Simulation summary

YNiAl2 (Cmcm) | DFT (PBEsol) | V/N: 17.4 Å³ per atom